Calculated properties

According to PET-OMat-S (machine-learned potential), hexagonal HfU2 (P6/mmm, no. 191) has a formation enthalpy of 0.1 eV per atom.
According to MACE-MPA-0 (machine-learned potential), trigonal La3Sb2Te (P-3m1, no. 164) has a formation enthalpy of -1.4 eV per atom.
At the LDA level, orthorhombic In5PAs4 (Imm2, no. 44) (remark: doubtful: it includes the strain energy of another functional's geometry) shows a formation enthalpy of -0.2 eV per atom.
At the r²SCAN level, Hf2TiVO8 (Pmmm) (remark: doubtful: the run may have ended in a false, metastable or unconverged electronic or spin state) shows a formation enthalpy of -3.4 eV per atom.
According to PBEsol, K2Ag3Br5 (C2/m) has a formation enthalpy of -1.0 eV per atom.
According to N12, tetragonal Sn6Cu3La2 (I4mm, no. 107) (remark: doubtful: it includes the strain energy of another functional's geometry) has a formation enthalpy of -0.5 eV per atom.
At the r²SCAN level, PbBeSTe (I-4m2) shows a formation enthalpy of -0.2 eV per atom.
According to HSE06, YFeSi (Pnma) has a formation enthalpy of -0.1 eV per atom.
According to HSE06, trigonal Al2Cu3CoHf2 (P3m1, no. 156) (remark: doubtful: it includes the strain energy of another functional's geometry) has a formation enthalpy of -0.3 eV per atom.
According to LDA, Heusler AlPd2Ti (remark: doubtful: it includes the strain energy of another functional's geometry) has a formation enthalpy of -0.8 eV per atom.
According to r²SCAN, Ti2CoPt2Si4 (P-3m1) has a formation enthalpy of -0.7 eV per atom.
According to mBEEF, trigonal Cu2AgNi3 (P3m1, no. 156) (remark: doubtful: it includes the strain energy of another functional's geometry) has a formation enthalpy of 0.2 eV per atom.
According to optB86b-vdW, cubic AuPF6 (F-43m, no. 216) (remark: doubtful: it includes the strain energy of another functional's geometry) has a formation enthalpy of -2.0 eV per atom.
At the PBEsol level, rhombohedral Al6GaP4As3 (R3m, no. 160) shows a formation enthalpy of -0.5 eV per atom.
According to r2SCAN+rVV10, trigonal Pt2ZrSe4Te2 (P3m1, no. 156) has a formation enthalpy of -0.7 eV per atom.
According to r2SCAN+rVV10, Ca2WO4 (I4/mmm) (remark: doubtful: it includes the strain energy of another functional's geometry) has a formation enthalpy of -2.7 eV per atom.
According to WC, tetragonal PtCo2Fe (P4/mmm, no. 123) (remark: doubtful: it includes the strain energy of another functional's geometry) has a formation enthalpy of -0.1 eV per atom.
At the r²SCAN level, trigonal GaInP2 (P3m1, no. 156) shows a formation enthalpy of -0.4 eV per atom.
At the optB88-vdW level, hexagonal AlPdLa (P-6m2, no. 187) shows a formation enthalpy of -0.7 eV per atom.
At the r²SCAN level, monoclinic Nb2TiSi3Ge3 (C2, no. 5) shows a formation enthalpy of -0.4 eV per atom.
At the MACE-MPA-0 (machine-learned potential) level, CuSnSi2O6 (R-3) (remark: doubtful: it includes the strain energy of another functional's geometry) shows a formation enthalpy of -2.0 eV per atom.
At the OFR2 level, VCu5 (Cmmm) (remark: doubtful: it includes the strain energy of another functional's geometry) shows a formation enthalpy of 0.1 eV per atom.
According to PBEsol, cubic Ni7W (Fm-3m, no. 225) has a formation enthalpy of 0.0 eV per atom.
According to r²SCAN, Ba4GeTeIBr (Imma) (Imma order with 50% unlike pairs) has a formation enthalpy of -1.7 eV per atom.
At the HSE06 level, BeHgZn3Se5 (C222) (C2 order with 40% unlike pairs) shows a formation enthalpy of -0.7 eV per atom.
According to PBEsol, orthorhombic CdBa2Te3 (Pnma, no. 62) has a formation enthalpy of -1.3 eV per atom.
At the MACE-MPA-0 (machine-learned potential) level, orthorhombic NbCsRb2O4 (Ama2, no. 40) shows a formation enthalpy of -2.2 eV per atom.
According to vdW-DF3-opt1, tetragonal PdTa (P4/nmm, no. 129) has a formation enthalpy of -0.4 eV per atom.
At the PET-OMAD-S (machine-learned potential) level, orthorhombic Al4Ga2LuP7 (Imm2, no. 44) shows a formation enthalpy of -0.5 eV per atom.
At the HSE06 level, tetragonal MoMnBa2O6 (P4/mmm, no. 123) shows a formation enthalpy of -2.4 eV per atom.
According to WC, cubic CoPTe (P2_13, no. 198) has a formation enthalpy of -0.4 eV per atom.
At the optPBE-vdW level, Mg2Zn3STe4 (R3m) (remark: doubtful: it includes the strain energy of another functional's geometry) shows a formation enthalpy of -0.7 eV per atom.